Computed values

At the DD-RSH-CAM level, interstitial B in zinc-blende GaP [F-43m] (remark: a lower state may be missing; a further charge may be stable; this method missed its lab check) shows a lowest charge state that is stable of -1 e.